| Crystal | Case | Method | Remark | Result |
|---|---|---|---|---|
| interstitial H in amorphous In-Si oxide (In:Si = 14:1) | mean over sites | HISS | a learned potential made the glass; not checked against measurements | smallest single-jump barrier for the proton to move to another O, charge +1 0.72 eV |
| V_O defect in amorphous In-W oxide, In/W = 14/1 | mean over sites | DD-PBE0 | a learned potential made the glass; not checked against measurements; only 9 of 24 sites gave a value; in r2SCAN it would probably ionise first at most sites; a larger cell would probably lower r2SCAN's barrier at most sites | lowest single-hop migration barrier of the vacancy in charge state 0 1.74 eV |
| interstitial oxygen in amorphous InGaZnO$_4$ quenched at 270 K/ps | mean over sites | DFT-HSE06 | a learned potential made the glass; not checked against measurements; it may sooner change its charge at most sites; a lower hop is often missed | lowest single-hop barrier (charge 0, the O-O bond passes to another pair of O) 1.43 eV |
| Cl interstitial in amorphous In-Ga-Zn-O (In:Ga:Zn = 2:1:2) | mean over sites | HSE06 (relaxed in HSE06) | a learned potential made the glass; not checked against measurements; a lower hop is often missed; one hop doesn't show how mobile it is | lowest Cl hopping barrier, q = -1 1.34 eV |
| F_O defect in a-In-Ga-Zn-O with a cation ratio of In:Ga:Zn = 3:1:1 | mean over sites | DFT-HSE06 | a learned potential made the glass; not checked against measurements; a lower hop is often missed; one hop doesn't show how mobile it is | lowest F hopping barrier, q = +1 1.49 eV |
| F_i in a-Ga-Zn-O (Ga:Zn = 2:1) | mean over sites | DD-PBE0 | a learned potential made the glass; not checked against measurements; a lower hop is often missed; one hop doesn't show how mobile it is | lowest F hopping barrier, q = -1 0.73 eV |
| interstitial hydrogen in amorphous SnO$_2$ | mean over sites | DD-PBE0 | a learned potential made the glass; not checked against measurements; only 6 of 18 sites gave a value; in r2SCAN it would probably ionise first at some sites | lowest E$_m$ for one H jump from metal to metal, charge -1 0.81 eV |
| O vacancy with one H inside, in amorphous SnZnO (cation ratio Sn:Zn = 1:2) | mean over sites | DFT-HSE06 | a learned potential made the glass; not checked against measurements | lowest saddle-point energy relative to the metal-bound H state for a single hop to a hydroxyl, q = +1 1.00 eV; lowest E$_m$ for one H jump from metal to metal, charge +1 1.77 eV |
| H_i in a-In-Ge-O (In:Ge = 5:1) | mean over sites | HISS | a learned potential made the glass; not checked against measurements; only 5 of 18 sites gave a value; in r2SCAN it would probably ionise first at some sites | lowest saddle-point energy relative to the metal-bound H state for a single hop to a hydroxyl, q = -1 0.75 eV |
| oxygen vacancy in amorphous Al–Sn–Zn–O (Al:Sn:Zn = 1:2:4) | mean over sites | HSE06 (relaxed in HSE06) | a learned potential made the glass; not checked against measurements | lowest single-hop migration barrier of the vacancy in charge state +2 0.65 eV |
| interstitial O in amorphous In-Ga oxide (In:Ga = 3:1) | mean over sites | DFT-r2SCAN | a learned potential made the glass; not checked against measurements; it may sooner change its charge at most sites; a lower hop is often missed | lowest single-hop barrier (charge 0, the O-O bond passes to another pair of O) 1.04 eV |
| F interstitial in amorphous In-Ga-Zn-O (In:Ga:Zn = 2:3:1) | mean over sites | DD-PBE0 | a learned potential made the glass; not checked against measurements; a lower hop is often missed; one hop doesn't show how mobile it is | lowest F hopping barrier, q = -1 1.09 eV |
| H interstitial in amorphous In-Ga-Zn-O (In:Ga:Zn = 1:1:4) | mean over 3 sites with 1 In + 2 Zn around the hydroxyl's O | DFT-HSE06 | a learned potential made the glass; not checked against measurements | smallest single-jump barrier for the proton to move to another O, charge +1 0.59 eV |
| O_i in a-In-Ga-O (In:Ga = 1:5) | mean over sites | DD-PBE0 | a learned potential made the glass; not checked against measurements; it may sooner change its charge at most sites; a lower hop is often missed | lowest single-hop barrier (charge 0, the O-O bond passes to another pair of O) 1.54 eV |
| V_O defect in amorphous Sn-Zn oxide, Sn/Zn = 2/1 | mean over sites | HISS | a learned potential made the glass; not checked against measurements | lowest single-hop migration barrier of the vacancy in charge state +2 0.86 eV |
| F on O's site in amorphous In-Ga-Zn oxide (In:Ga:Zn = 10:1:1) | mean over sites | DFT-HSE06 | a learned potential made the glass; not checked against measurements; a lower hop is often missed; one hop doesn't show how mobile it is; the sites that gave a value needn't be typical | lowest F hopping barrier, q = +1 1.74 eV |
| (N$_2$)_i in amorphous In–Ga–Zn–O (In:Ga:Zn = 1:4:1) | mean over sites beside voids | HSE06 (relaxed in HSE06) | a learned potential made the glass; not checked against measurements; a lower hop is often missed; one hop doesn't show how mobile it is; the sites that gave a value needn't be typical | lowest E$_m$ (single N$_2$ hop, q = 0) 1.92 eV |
| an O vacancy holding one H in amorphous In-Mg oxide (In:Mg = 5:1) | mean over sites | HISS | a learned potential made the glass; not checked against measurements; in r2SCAN it would probably ionise first at some sites | lowest E$_m$ for one H jump from metal to metal, charge +1 1.27 eV |
| V_O defect in amorphous In-Sn oxide, In/Sn = 5/1 | mean over sites | HSE06 (relaxed in HSE06) | a learned potential made the glass; not checked against measurements | lowest single-hop migration barrier of the vacancy in charge state +2 0.71 eV |
| H interstitial in amorphous In-Hf-Zn-O (In:Hf:Zn = 3:1:2) | mean over 5 sites with 2 In around the site | DFT-HSE06 | a learned potential made the glass; not checked against measurements; in r2SCAN it would probably ionise first at some sites | lowest E$_m$ for one H jump from metal to metal, charge -1 0.97 eV |
| V_O defect in amorphous In-Sn oxide, In/Sn = 9/1 | mean over 7 sites with 3 In around the O site | DFT-HSE06 | a learned potential made the glass; not checked against measurements | lowest single-hop migration barrier of the vacancy in charge state +2 0.64 eV |
| H_i in a-In-Sc-O (In:Sc = 5:1) | mean over sites | HISS | a learned potential made the glass; not checked against measurements; only 4 of 12 sites gave a value; in r2SCAN it would probably ionise first at most sites | lowest saddle-point energy relative to the metal-bound H state for a single hop to a hydroxyl, q = -1 1.15 eV |
| Cl_i in a-In-Ga-O (In:Ga = 2:1) | mean over sites | HSE06 (relaxed in HSE06) | a learned potential made the glass; not checked against measurements; a lower hop is often missed; one hop doesn't show how mobile it is; the sites that gave a value needn't be typical | lowest Cl hopping barrier, q = -1 1.28 eV |
| O-site F in amorphous In-Zn mixed oxide ([In]:[Zn] = 1:2) | mean over 5 sites with 1 In + 2 Zn around the defect's anion | DFT-HSE06 | a learned potential made the glass; not checked against measurements; a lower hop is often missed; one hop doesn't show how mobile it is | lowest F hopping barrier, q = +1 1.17 eV |
| an O vacancy holding one H in amorphous In-Nb oxide (In:Nb = 5:1) | mean over sites | HISS | a learned potential made the glass; not checked against measurements | lowest saddle-point energy relative to the metal-bound H state for a single hop to a hydroxyl, q = +1 1.50 eV; lowest E$_m$ for one H jump from metal to metal, charge +1 1.57 eV |
| interstitial F in amorphous In-Ga-Zn oxide (In:Ga:Zn = 5:1:3) | mean over sites | HSE06 (relaxed in HSE06) | a learned potential made the glass; not checked against measurements; a lower hop is often missed; one hop doesn't show how mobile it is | lowest F hopping barrier, q = -1 0.97 eV |